| crystal | symmetry | system | theory | remark | result |
|---|---|---|---|---|---|
| TiSiC₂ | Pmn2₁ | - | r2SCAN meta-GGA | - | volume 11.7 Å³/atom |
| Sc₂HfZrTi₄Sb₄ | Amm2 | - | rev-vdW-DF2 | - | energy of formation -0.65 eV/atom |
| TiMo₅ | Cmmm | with the lattice vectors of VMo₅ | PET-OMat-S (machine-learned potential) | - | lowest optical phonon at the zone centre (negative if imaginary) 187.0 cm⁻¹ |
| KIn₃Br₄ | Cmmm | - | GGA-PBEsol | doubtful | mean electronic relative permittivity 5.519; long-wavelength refractive index (mean over directions) 2.349 |
| Ga₂IBr₃ | Cm | - | PET-OMat-S+D3(BJ) (machine-learned potential) | - | shear modulus (Hill average) 5.35 GPa; Young's modulus (Hill average) 13.56 GPa; highest zone-centre vibration of the computed cell 300.2 cm⁻¹; energy of mixing from GaI2 and GaBr2 in the C2/m structure 6.658 meV/atom; Poisson's ratio (Hill average) 0.266 |
| Ga₃As₂Sb | P6₃mc | - | r2SCAN meta-GGA | - | lowest optical phonon at the zone centre (negative if imaginary) 33.49 cm⁻¹; mean lattice thermal conductivity at 300 K 21.99 W/(m K); lattice thermal conductivity across the c axis at 300 K 25.19 W/(m K); lattice thermal conductivity along the c axis at 300 K 15.59 W/(m K); mean lattice thermal conductivity at 300 K with a single isotope of each element 22.50 W/(m K) |
| AlGa3P2Bi2 | C2 | - | PBEsol+D3(BJ) | - | volume 24.6 Å³/atom |
| HfZr₄S₁₀ | C2/m | - | r²SCAN+rVV10 | - | volume 22.8 Å³/atom |